1. cubic Ba3InO (Pm-3m): r2SCAN+rVV10 net spin moment 0.1 μB/atom
2. C12H8CuN2O4 (Cc): r2SCAN+rVV10 elastic stiffness constant C44 26.1 GPa, elastic stiffness constant C55 11.9 GPa, elastic stiffness constant C66 12.9 GPa, elastic stiffness constant C15 9.4 GPa, elastic stiffness constant C25 18.4 GPa, elastic stiffness constant C35 15.4 GPa
3. Zr2IrPt5 (Pbam): r2SCAN meta-GGA atomic volume 16 Å³ per atom
4. Y5Ir2 (C2/c): r2SCAN meta-GGA Y 4d partial density of states at the Fermi level per eV per Y atom 0.99, Ir 5d partial density of states at the Fermi level per eV per Ir atom 0.19
5. Nb5Mo4Pt (P4/mmm): r2SCAN meta-GGA nearest-neighbour bond length d(Nb–Mo) 2.74 Å, nearest-neighbour bond length d(Nb–Pt) 2.82 Å
6. Ga2TeS2 (Cc): r2SCAN meta-GGA mean energy of the filled tellurium 5p states measured from the valence band edge -2.33 eV, sulfur 3p occupation number per atom 4.5, mean energy of the filled sulfur 3p states measured from the valence band edge -4.12 eV
7. tetragonal Ag2Pt5Zn (I4/mmm): r2SCAN meta-GGA optical dielectric constant (real part, 633 nm) -12, imaginary permittivity ε″ at 633 nm 25
8. tetragonal B2Co5SiZn2 (P4/mbm): r2SCAN meta-GGA shear elastic modulus 124 GPa, tensile modulus 317 GPa, Poisson ratio (ν) 0.28, density ρ 8.06 g/cm^3, bulk modulus (K) 238 GPa, A^U 0.11
9. tetragonal BaFeGa2Zn (P4/mmm): r2SCAN meta-GGA nearest-neighbour bond length d(Fe–Ga) 2.36 Å, nearest-neighbour bond length d(Fe–Zn) 2.44 Å, nearest-neighbour bond length d(Ba–Zn) 3.33 Å
10. rhombohedral Au2BiSn (R-3m): r2SCAN meta-GGA density of electronic states at εF 0.43 per eV per atom
11. trigonal ordered Mg0.5Cd0.5S (P3m1): r2SCAN meta-GGA theoretical smallest direct gap 2.25 eV
12. tetragonal CaIrSi3 (I4mm): r2SCAN meta-GGA formation energy from the elements -0.7 eV atom⁻¹
13. monoclinic Au2GaLa8 (C2/m): r2SCAN meta-GGA ε″ (interband, 3 eV) 9.1, ε″ (interband, 5 eV) 4.7
14. tetragonal AsCuIn2Se2 (I-4m2): HSE06 hybrid DFT theoretical smallest direct gap 0.52 eV, theoretical electronic band gap Eg with SOC included 0.43 eV, theoretical min. direct gap (incl. SOC) 0.43 eV
15. tetragonal BeH4O4Sr (I41/acd): r2SCAN meta-GGA main component Vzz of the EFG tensor at Be -0.122 ×10²¹ V/m², η of the EFG at Be 0.97, Be quadrupolar coupling constant CQ (absolute value) 0.157 MHz, highest nuclear quadrupole resonance frequency of beryllium 0.090 MHz
16. triclinic MgS8V4 (P-1): r2SCAN meta-GGA Pugh ratio (K/G) 1.52, longitudinal speed of sound 5.71 km s⁻¹, vt 3.38 km s⁻¹, average acoustic velocity 3.75 km s⁻¹, TD 423 K, κph,min 1.0 W/(m·K)
17. tetragonal B2Co5Mg2Sn (P4/mbm): r2SCAN meta-GGA theoretical electronic band gap Eg with SOC included 0.00 eV
18. monoclinic AuGeSr2 (P21/m): r2SCAN meta-GGA gold 5d occupation number per atom 9.8, occupied Au 5d band center relative to the Fermi level -4.65 eV, germanium 4s occupation number per atom 1.7, occupied Ge 4s band center relative to the Fermi level -8.01 eV, germanium 4p occupation number per atom 4.0, occupied Ge 4p band center relative to the Fermi level -1.61 eV
19. triclinic (N2H5)2(C2N8) (P-1): r2SCAN+rVV10 main component Vzz of the EFG tensor at C 1.13 ×10²¹ V/m², η of the EFG at C 0.96
20. BaCu2Sn2 (P4/nmm): r2SCAN meta-GGA mean atoms-in-molecules (AIM) charge on Ba 1.24 e, mean atoms-in-molecules (AIM) charge on Cu -0.36 e, mean atoms-in-molecules (AIM) charge on Sn -0.26 e
21. triclinic C7H14O2Cl2 (P1): r2SCAN+rVV10 elastic stiffness constant C44 13.6 GPa, elastic stiffness constant C55 5.8 GPa, elastic stiffness constant C66 2.5 GPa, elastic stiffness constant C14 4.1 GPa, elastic stiffness constant C15 0.8 GPa, elastic stiffness constant C16 -1.2 GPa
22. monoclinic PSc6Se2Te3 (C2/m): r2SCAN meta-GGA R(450 nm) 25 %, R(550 nm) 25 %, R(633 nm) 33 %, R(650 nm) 35 %
23. tetragonal Ag2GaMnSe4 (I-4): r2SCAN+rVV10 log-log slope of magnetic moment versus volume 0.53, bulk modulus (K) 58.7 GPa
24. orthorhombic CuSSe2SrY (Cmcm): r2SCAN meta-GGA elastic stiffness constant C44 18.1 GPa, elastic stiffness constant C55 34.7 GPa, elastic stiffness constant C66 43.2 GPa
25. orthorhombic BrGaPo (Pnnm): r2SCAN+rVV10 theoretical min. direct gap (incl. SOC) 1.11 eV
26. Fe3Ni12Rh (P4/mmm): r2SCAN meta-GGA product of resistivity and electron mean free path along the least favourable axis 11.5 ×10⁻¹⁶ Ω m², current spin polarisation P 68 %
27. orthorhombic Ga3Mg2Zn3 (Pmmm): r2SCAN meta-GGA theoretical bandgap 0.0 eV
28. tetragonal F6FeInNa (P42nm): r2SCAN+U theoretical smallest direct gap 2.06 eV
29. monoclinic Ba2CuPd (P21/m): r2SCAN meta-GGA atomic volume 32 Å³ per atom
30. AcInIO6 (P312): r2SCAN meta-GGA mean Bader atomic volume of indium 11.8 Å3, mean Bader atomic volume of actinium 23.3 Å3, mean Bader atomic volume of iodine 11.0 Å3, mean Bader atomic volume of oxygen 15.7 Å3
31. rhombohedral Cs2F12MoV3 (R-3m): r2SCAN meta-GGA average spin moment per V atom including induced moments 2.66 Bohr magnetons, average spin moment per Mo atom including induced moments 3 Bohr magnetons
32. monoclinic C3H6N4O5 (P21/c): r2SCAN+rVV10 mean atoms-in-molecules (AIM) charge on C 0.77 e, mean atoms-in-molecules (AIM) charge on H 0.13 e, mean atoms-in-molecules (AIM) charge on O -0.61 e, mean atoms-in-molecules (AIM) charge on N -0.01 e